Simulation summary

crystal & space group & case & method & remark & conduction-band effective mass [m_e] \\
\hline
Ca3Al2O6 & I4/mmm & - & mBEEF & - & 0.65 \\
C₆H₄F₄Br₂N₂ & P-1 & - & rVV10 & doubtful & 5.43 \\
ZrSn₃SSe₇ & P3m1 & - & r2SCAN+D3(BJ)-ATM+SOC & - & 0.52 \\
CdSnSeTe & P6₃mc & - & vdW-DF & - & 0.15 \\
CsCuGeF₆ & P312 & - & DFT-PBEsol & - & 0.66 \\
scandium hafnium niobium oxide (ScHf₂NbO₈) & I-4m2 & in the AlHf₂NbO₈ lattice & hybrid DFT (HSE06) & - & 1.10 \\
Ge₄TeF₆ & R3 & - & vdW-DF-C09 & - & 0.68 \\
InSbSSe2 & P3m1 & -0.5% uniaxial strain along [11-20] & rev-vdW-DF2 & - & 0.15 \\